First-principles data

r²SCAN gives Hf3Zr2Al (Cmmm) a field gradient Vzz (Zr) of -1.14 ×10²¹ V/m², a field gradient's asymmetry (Zr) of 0.27, a quadrupole coupling size (Zr) of 4.85 MHz, a highest NQR line (Zr) of 1.43 MHz, a field gradient Vzz (Al) of 0.68 ×10²¹ V/m² and a field gradient's asymmetry (Al) of 0.35.
r²SCAN predicts that ReN2 (P21/c) has an elastic constant (C46) of 36.2 GPa.
r²SCAN gives Li7Ca2CuN4 (Imm2) an energy of formation of -0.56 eV per atom.
HSE06 gives MnPS (Pmn2_1, orthorhombic) a calculated band gap of 0.00 eV.